Calculated properties

Within PBEsol on HSE06 geometries, an Al vacancy adjacent to a Zn-for-Al substitution in alpha-alumina (#167) (charge -1, spin 3/2, about C1 symmetry, nucleus: O with 3 Al at 1.87 to 1.94 Å, with the most spin) (remark: the ground state is unsure) is found to have a ¹⁷O A_iso of -8.76 MHz, a ¹⁷O anisotropic HFCC A_aniso (A∥ = A_iso + 2A_aniso) of -29.4 MHz, a ¹⁷O quadrupolar coupling constant CQ of -8.25 MHz and a net spin within the atom's Voronoi cell of 0.574 electrons.
Within HSE06, a Co-for-Zr substitution in baddeleyite (zirconia) (charge 0, spin 5/2, about C1 symmetry, nucleus: O with 3 Zr at 2.13 to 2.30 Å and 1 Co at 2.15 Å, 2.15 Å from the atom with the most spin) is found to have a ¹⁷O A_iso of -8.41 MHz, a ¹⁷O anisotropic HFCC A_aniso (A∥ = A_iso + 2A_aniso) of -2.46 MHz, a ¹⁷O quadrupolar coupling constant CQ of -1.51 MHz, a ηQ of 0.79, a net spin within the atom's Voronoi cell of 0.075 electrons and a s-orbital spin population in the atom's PAW sphere of 0.005 electrons.
Within r2SCAN on HSE06 geometries, C on O's site next to Nb on Hf's site in monoclinic HfO2 (P21/c) (charge 0, spin 1/2, on the O site with 4 Hf at a mean 2.20 Å, about C1 symmetry, nucleus: O with 3 Hf at 2.04 to 2.15 Å, 2.9 Å from the atom with the most spin) (remark: this charge is never the stable one; in a test radical the isotropic part was over 25% off the all-electron value) is found to have a ¹⁷O A_iso of -9.55 MHz and a ¹⁷O anisotropic HFCC A_aniso (A∥ = A_iso + 2A_aniso) of -4.32 MHz.
Within HSE06, a Cu interstitial adjacent to a Mg-for-Si substitution in quartz (silica) (#154) (charge +2, spin 3/2, about C1 symmetry, nucleus: O with 1 Si at 1.63 Å, 1 Cu at 1.85 Å and 1 Mg at 1.92 Å, 3.13 Å from the atom with the most spin) is found to have a ¹⁷O A_iso of -10.6 MHz, a ¹⁷O anisotropic HFCC A_aniso (A∥ = A_iso + 2A_aniso) of -4.53 MHz, a ¹⁷O quadrupolar coupling constant CQ of 4.24 MHz, a ηQ of 0.70, a net spin within the atom's Voronoi cell of 0.085 electrons and a s-orbital spin population in the atom's PAW sphere of 0.004 electrons.
A H interstitial adjacent to an Y-for-Hf substitution in hafnon (hafnium silicate) (charge -1, spin 1/2, about C1 symmetry, nucleus: O with 1 Si at 1.65 Å and 2 Hf at 2.13 to 2.20 Å, 2.11 Å from the atom with the most spin) was studied in PBEsol on HSE06 geometries (remark: this charge is never the stable one), where its ¹⁷O A_iso equals -31.3 MHz, its ¹⁷O anisotropic HFCC A_aniso (A∥ = A_iso + 2A_aniso) equals -8.91 MHz and its net spin within the atom's Voronoi cell equals 0.053 electrons.
C on O's site next to Si on Ga's site in β-Ga2O3 (C2/m) (charge 0, spin 1/2, on the Ga site with 4 O at a mean 1.84 Å and the O site with 3 Ga at a mean 1.87 Å, about C1 symmetry, nucleus: O with 1 Si at 1.68 Å and 2 Ga at 2.05 to 2.15 Å, 2.81 Å from the atom with the most spin) was studied in DD-PBE0 on HSE06 geometries, where its ¹⁷O A_iso equals -7.71 MHz, its ¹⁷O anisotropic HFCC A_aniso (A∥ = A_iso + 2A_aniso) equals -2.50 MHz, its ¹⁷O quadrupolar coupling constant CQ equals -3.21 MHz and its net spin within the atom's Voronoi cell equals 0.014 electrons.
Within r2SCAN on HSE06 geometries, Al on Zr's site next to La on Zr's site in HfZrO4 (Pc) (polar orthorhombic phase, Hf and Zr in alternate (001) planes, charge -1, spin 1/2, about C1 symmetry, nucleus: O with 1 O at 2.09 Å, 2 Hf at 2.14 to 2.21 Å and 1 Zr at 2.15 Å, with the most spin) (remark: this charge is never the stable one; in a test radical the isotropic part was over 25% off the all-electron value) is found to have a ¹⁷O A_iso of -105 MHz and a ¹⁷O anisotropic HFCC A_aniso (A∥ = A_iso + 2A_aniso) of -78.0 MHz.